Computed values

Formula	Space group	System	Theory	Remark	Result
(10-11) rhombohedral Pt<sub>7</sub>Ag<sub>6</sub> surface	#166	4.5-Å-thick slab	HISS	-	theoretical band-gap energy 0.0 eV
Sr2HfTe4	Pbam	(100) surface, 8.2 Å film	DFT (LDA)	doubtful: it includes the strain energy of another functional's geometry	surface formation energy 0.6 J m-2
(11-20) rhombohedral Sc<sub>2</sub>InSe surface	#166	5.4-Å-thick slab	DFT-PBEsol	-	surface formation energy 1.1 J m-2
(11-20) rhombohedral SnHgS<sub>2</sub> surface	#166	7.3-Å-thick slab	DFT-r2SCAN	-	surface formation energy 0.3 J m-2
(100) tetragonal ScAl<sub>2</sub>Si surface	#119	5.8-Å-thick slab	DFT-r2SCAN	-	DOS near E<sub>F</sub> (about ±0.2 eV) 0.607 states/eV per atom
(010) orthorhombic U<sub>2</sub>CrN<sub>3</sub> surface	#71	3.7-Å-thick slab	DFT-PBEsol	-	theoretical band-gap energy 0.0 eV
(10-10) trigonal Rh<sub>2</sub>Pd<sub>7</sub> surface	#162	16.3-Å-thick slab	DFT-PBEsol	-	surface formation energy 2.2 J m-2
(110) tetragonal Mo<sub>2</sub>RuCu surface	#99	9.0-Å-thick slab	optB88-vdW	doubtful: it includes the strain energy of another functional's geometry	surface formation energy 2.2 J m-2